Calculations on the etch step (*O)SiF3 + HF(g) + H2O(g) → *OH + H2O(g) + SiF4(g) (HF breaking the last Si-O back bond, with H2O as the proton's relay; once the site has reacted with 1 HF) on α-quartz SiO$_2$(0001) with 9.7 × 10¹⁴ F atoms/cm² (1.44 nm² slab model) with HSE06-D3(BJ)//r2SCAN+rVV10 (remark: not checked against measurements) yield a total binding energy of the two coadsorbed reactants relative to the free molecules and surface (negative if bound) of -0.72 eV, a ΔE (separated reactants → separated products) of -0.08 eV, an energy of the adsorbed products relative to the separated reactants of -1.11 eV and a total desorption energy of the two gaseous products of 1.03 eV.
With r2SCAN+rVV10, we obtain for the etch step (*Si)3SiF + H2O(g) + H2O(g) → (*Si)3Si(OH) + HF(g) + H2O(g) (H2O replacing F, with a second H2O as the proton's relay) on Si(111) with every top Si atom bearing a single F (A = 1.15 nm² per surface cell) (remark: not checked against measurements) a total binding energy of the two co-adsorbed molecules before reaction (negative if bound) of -0.88 eV, a ΔE$_{rxn}$ (separated reactants → separated products) of 0.28 eV, a reaction energy before product desorption, relative to the separated reactants of -0.68 eV and a total desorption energy of both gaseous products of 0.96 eV.
Calculations on the etch step (*N)2(*NH)SiF + HF(g) + H2O(g) → (*N)(*NH)SiF2 + *NH + H2O(g) (HF breaking the Si-N back bond (to *N), with H2O as the proton's relay) on β-Si$_3$N$_4$ (0001) slab with 6.0 surface OH and 6.0 surface NH per square nanometer (A = 1.50 nm² per surface cell) with rev-vdW-DF2//r2SCAN+rVV10 (remark: not checked against measurements; the surface is metastable, as it has a lower form) yield a total binding energy of the two co-adsorbed molecules before reaction (negative if bound) of -1.08 eV, a ΔE$_{rxn}$ (separated reactants → separated products) of 0.08 eV, a reaction energy ΔE = E(separated products) − E(separated reactants), best site found of -0.16 eV and a reaction energy before product desorption, relative to the separated reactants of -0.40 eV.